Computed values

With LAK on r2SCAN geometries, we obtain for a Ga atom (bonded to 4 O; 2.37 Å from the defect) at interstitial H (charge -1; as a hydroxyl; nearest metals Ga at 2.4 Å, In at 2.6 Å, In at 2.6 Å, Zn at 3.0 Å and Ga at 3.2 Å) in amorphous InGaZnO4 generated with a cooling rate of 270 K/ps (remark: such values missed their lab check; a learned potential made the glass; it may ionize in a larger cell; metals trap two of the electrons, and in HSE06 such forms are almost never as stable as charge +1; includes a lasting rearrangement of the glass) a ⁷¹Ga quadrupolar coupling constant C_Q of 18.2 MHz.